DFT results

We ran r2SCAN+rVV10 on the band of the Si-O stretch of O bonded to Si and Y (the lower in wavenumber of 2 such; one mode per cell) at the reacting site after the step Y-O-H* + HfCl4 → Y-O-HfCl3* + HCl (earlier: YCp3 binds at O-H and loses Cp as CpH, then H2O replaces the grafted group's Cp with OH, releasing CpH (twice)) on α-cristobalite SiO2(101) surface with 4.9 single silanol groups per nm² (cell covering 1.6 square nanometres) (remark: such values missed their lab check in r2SCAN+rVV10; one OH had gained or lost an atom beforehand, which the equation doesn't show; the product may have lower forms) and found that its wave number (harmonic) is 1030 1/cm and its harmonic frequency ω of the deuterated analog (D for H) is 1029 1/cm.
When the band of the rock of CH3 bonded to Sn (the higher in wavenumber of 2 such; 2 modes per cell) at the reacting site after the step O-SnMe3* + H2O → O-SnMe2(OH)* + CH4 (earlier: SnMe4 binds at O-H and loses Me as CH4) on a-InGaZnO4 (6.9 OH/nm²) (cell covering 1.2 square nanometres) is calculated with DFT (PBEsol) (remark: such values missed their lab check in r2SCAN+rVV10; one small patch, and a learned potential made the glass; another conformer than in r2SCAN+rVV10; the product may have lower forms), the intensity-weighted ⟨ν̃_harm⟩ is 794 1/cm.
When the Al-S pair (Al(Hf)–S(O)) in monoclinic hafnium oxide (charge +3, at a 3-fold site of O, C1 symmetry, local vibrational mode: the 2nd highest of 2, mainly a stretch of O-S) is calculated with HSE06 at r2SCAN's lattice (remark: its lab check passed, but had no case like this; may lie within the host's longitudinal optical band), the wave number within the harmonic approximation is 893 1/cm.
When the band of the bend of GeH bonded to Ge and two Si (2 modes per cell) at the reacting site before the step O-H* + SiMe3(NMe2) → O-SiMe3* + HNMe2 on Si0.5Ge0.5(100) with OH bonded to each dimer's Si and H bonded to its Ge, alternating from side to side along the dimer row (cell covering 1.2 square nanometres) is calculated with r2SCAN+rVV10 (remark: one random arrangement of the alloy), the intensity-weighted ⟨ν̃_harm⟩ is 562 1/cm and the harmonic frequency ω of the deuterated analog (D for H) is 401 1/cm.
When a gain peak (mostly the less bonded N-H stretch of hydrogen-bonded NH2 bonded to Hf and Si) in the infrared difference spectrum (after less before, reacting groups only, field normal to the surface, 20 cm-1 line width) of the step N-HfCl3* + NH3 → N-HfCl2(NH2)* + HCl (earlier: HfCl4 binds at N-H and loses Cl as HCl) on β-Si3N4(0001) covered with NH2 (6.0 nm⁻²) and NH (6.0 nm⁻²) (cell covering 1.5 square nanometres) is calculated with r2SCAN+rVV10 (remark: such values missed their lab check in r2SCAN+rVV10; the product may have lower forms), the wave number (harmonic) is 3518 1/cm.
When the band of the Hf-O stretch of O bonded to Hf and Si (mixed with the motion of the slab's own bonds; Si-O stretch of O bonded to Hf and Si; one mode per cell) at the reacting site before the step O-H* + O-HfCl3* → (O)2HfCl2* + HCl (earlier: HfCl4 binds at O-H and loses Cl as HCl) on OH/H-terminated Si(100)-(2×1) (one of each per dimer, all OH on the same side of the dimer row) (cell covering 1.2 square nanometres) is calculated with DFT (PBEsol), the wave number (harmonic) is 484 1/cm.
We ran r2SCAN+rVV10 on the band of the symmetric N-C stretch of CH3 bonded to N (one mode per cell) at the reacting site before the step NMe2* + H* → HNMe2 (earlier: HNMe2 dissociates at a bond to H) on clean Mo(110) (cell covering 1.1 square nanometres) (remark: such values missed their lab check in r2SCAN+rVV10) and found that its wave number (harmonic) is 918 1/cm and its harmonic frequency ω of the deuterated analog (D for H) is 790 1/cm.
When the band of the up-and-down vibration of H bonded to three Ru (one mode per cell) at the reacting site before the step C5H5* + H* → CpH (earlier: CpH dissociates at a bond to H) on clean Ru(0001) (cell covering 1.0 square nanometres) is calculated with rev-vdW-DF2 (remark: such values missed their lab check in r2SCAN+rVV10), the wave number (harmonic) is 1147 1/cm.
We ran HSE06 at r2SCAN's lattice on a defect pair of a P atom occupying a Si lattice site and a vanadium atom occupying a Si lattice site in 4H-silicon carbide (4H polytype, charge 0, C1 symmetry, local vibrational mode: the only one, mostly of atoms other than the defect's P, in a phonon gap) (remark: its lab check passed, but had no case like this) and found that its wave number within the harmonic approximation is 681 1/cm.
When the band of the bend of NH bonded to Ga and Hf (one mode per cell) at the reacting site after the step N-H* + HfCl4 → N-HfCl3* + HCl on GaN(10-10) fully covered with Ga–NH2 and N–H groups (one adsorbate per top-layer Ga or N) (cell covering 1.0 square nanometres) is calculated with r2SCAN+rVV10 (remark: the product may have lower forms), the wave number (harmonic) is 995 1/cm.
We ran r2SCAN+rVV10 on the band of the Al-O stretch of OH bonded to Al and Hf (one mode per cell) at the reacting site after the step O-H* + HfCl4 → O-HfCl3* + HCl on a-Al2O3 (7.2 OH/nm²) (cell covering 1.1 square nanometres) (remark: such values missed their lab check in r2SCAN+rVV10; one small patch, and a learned potential made the glass; other bonds also changed, which the equation doesn't show; the product may have lower forms) and found that its wave number (harmonic) is 632 1/cm and its harmonic frequency ω of the deuterated analog (D for H) is 605 1/cm.
When the N-H pair (N(As)–H(i)) in zinc-blende gallium arsenide (charge 0, C3v symmetry, local vibrational mode: the 4th highest of 4) is calculated with r2SCAN meta-GGA, the wave number within the harmonic approximation is 406 1/cm, the wavenumber ν̃ in the harmonic approximation for ²H on the defect's H site is 394 1/cm and the harmonic vibrational frequency with the defect's ¹⁴N replaced by ¹⁵N is 394 1/cm.